DFT results

Formula	Space group	Functional	Mixing energy relative to SiS₂ and SiO₂ in the I4̄2d structure [meV per atom]
Si₂S₃O	C2, monoclinic	WC	72.11